First-principles data

amorphous form of InGaZnO4, O atom (bonded to 2 In, 1 Ga and 1 Zn; 2.67 Å from the defect) at interstitial H (charge -1; as H on metal; nearest metals Zn at 1.7 Å, Zn at 1.8 Å, In at 2.2 Å, Zn at 2.5 Å and In at 3.2 Å); r²SCAN (remark: such values missed their lab check; a learned potential made the glass; usually not the lowest form at this charge); ¹⁷O quadrupole coupling constant (C_Q) 1.60 MHz; ηQ 0.23
In-Ga-Zn oxide (amorphous, 2:1:1 metal atomic ratio), O atom (bonded to 2 In and 1 Ga; 2.40 Å from the defect) at interstitial H (charge +1; as a hydroxyl; nearest metals Zn at 2.5 Å, In at 2.7 Å, In at 2.8 Å, In at 3.2 Å and In at 3.2 Å); HSE06 on r²SCAN geometries (remark: such values missed their lab check; a learned potential made the glass); ¹⁷O quadrupole coupling constant (C_Q) 4.15 MHz